DFT results

r²SCAN run on Pt2PdCaSi2 (P-3m1, No. 164) finished: atomic volume = 17 Å³/atom
HSE06 run on RuCa2LiO6 (P2_1/c, No. 14) finished: calculated minimum vertical gap between the valence and conduction bands = 1.09 eV
r²SCAN run on Co3Mn (I4/mmm, No. 139) finished: real permittivity ε′ at 633 nm = -7.0, imaginary part of the dielectric function at 633 nm = 22
r2SCAN+rVV10 run on C26H22Br2N2O4 (P-1) finished: magnitude of CQ(Br) = 546 MHz, highest zero-field quadrupole resonance frequency of the Br nuclei = 273 MHz
r2SCAN+rVV10 run on TaSe (R-3m, No. 166) finished: reflectance at 450 nm = 46 %, reflectance at 550 nm = 46 %, reflectance at 633 nm = 43 %, reflectance at 650 nm = 44 %
r²SCAN run on Rh3LaSiB (Cmcm, No. 63) finished: boron electric field gradient (Vzz) = 0.66 ×10²¹ V/m², EFG asymmetry parameter η at the B site = 0.17, magnitude of CQ(B) = 0.651 MHz, highest zero-field quadrupole resonance frequency of the B nuclei = 0.327 MHz
r2SCAN+rVV10 run on CeHICl (P-3m1) finished: magnetization M = 0.2 μ_B/atom
r2SCAN+U run on FeCuAg2F7 (C2/c, No. 15) finished: copper electric field gradient (Vzz) = -21.9 ×10²¹ V/m², EFG asymmetry parameter η at the Cu site = 0.89, magnitude of CQ(Cu) = 117 MHz, highest zero-field quadrupole resonance frequency of the Cu nuclei = 65.5 MHz, iron electric field gradient (Vzz) = 3.87 ×10²¹ V/m², EFG asymmetry parameter η at the Fe site = 0.97
r²SCAN run on KP3O8 (P-3, No. 147) finished: potassium electric field gradient (Vzz) = 2.42 ×10²¹ V/m², EFG asymmetry parameter η at the K site = 0.00, magnitude of CQ(K) = 3.53 MHz, highest zero-field quadrupole resonance frequency of the K nuclei = 1.76 MHz
r²SCAN run on Ti2WRu (P4/mmm) finished: DOS at the Fermi level = 0.72 per eV per atom
r2SCAN with spin–orbit coupling run on Zn2BO4H (P2_1, No. 4) finished: spin splitting of the valence band = 2 meV, CB spin splitting = 0.00 meV
r2SCAN+U run on Mg(VO)2(PO4)2·4H2O (I4/m, No. 87) finished: effective density of states in the valence band at room temperature = 2.2e+20 cm⁻³, energy separation to the next valence band of the same spin = 0.05 eV, absolute energy difference between the majority- and minority-spin VBMs = 1.17 eV